1. reaction Ru(chd)(CO)2* → Ru(chd)(CO)* + CO* on Ru(0001), chd: 1,3-cyclohexadiene: harmonic transition-state theory on rev-vdW-DF2 (remark: this method missed its lab check on barriers) log10 k_fwd (s⁻¹) at 200 °C 9.6, log10 k_fwd (s⁻¹) at 300 °C 10.2, log10 k_fwd (s⁻¹) at 400 °C 10.7, log10(k_rev/s⁻¹) at 300 °C, per site at unit coverages 8.2